crystal, symmetry, case, functional, ¹⁴N HFC principal value A_ii (lowest in magnitude) [MHz], ¹⁴N HFC principal value A_ii (second largest in magnitude) [MHz], largest-magnitude principal component of the nitrogen-14 hyperfine interaction [MHz], core spin-polarisation contribution to the ¹⁴N Fermi contact term [MHz]
β-Si3N4, P63/m, "C on N's site, charge 0, spin 1/2, on the N site with 3 Si at a mean 1.73 Å, about C3h symmetry, nucleus: N with 3 Si at 1.73 Å, 5.79 Å from the atom with the most spin, mean of 2 alike", HSE06, 0.10, 0.10, 0.69, -0.16